First-principles data

a-InGaZnO$_{4}$ cooled at a rate of 270 × 10¹² K/s, O atom (bonded to 2 Ga and 1 Zn; 2.54 Å from the defect) at an O vacancy holding one H (charge +1; as H on metal; the missing O was bonded to 1 In, 1 Ga and 1 Zn; nearest metals Ga at 2.0 Å, In at 2.1 Å, Zn at 2.7 Å, In at 3.1 Å and Ga at 3.4 Å) | r²SCAN (remark: such values missed their lab check; a learned potential made the glass) | quadrupole coupling C_Q of ¹⁷O: 5.82 MHz | field-gradient asymmetry η: 0.66